1. Mo vacancy near the interface of amorphous SiO₂ on monolayer MoS₂, in monolayer MoS₂, 3.1 Å from interface 2, coordinated by 6 S: HSE06+D3(BJ) (remark: one site in one model; this method missed its lab check) isotropic hyperfine coupling constant A_iso of the 95Mo nucleus with the most spin density, charge state +1 16.2 MHz